r2SCAN gives ordered Cs0.5Rb0.5ClF4 (I-4) a Bader partial charge averaged over Cs sites of 0.95 e, a Bader partial charge averaged over Rb sites of 0.93 e, a Bader partial charge averaged over Cl sites of 1.23 e and a Bader partial charge averaged over F sites of -0.54 e.